Computed values

Calculations on MnIrP (space group Pnma) with r2SCAN (remark: metallic, and in good metals electrons carry most of the heat) yield a B/G of 2.90, a longitudinal wave speed c_L of 4.66 km/s, a v_t of 2.27 km/s, an average sound speed v_avg of 2.55 km/s, a Debye temp. of 317 K and a κ_L,min of 0.89 W m⁻¹ K⁻¹.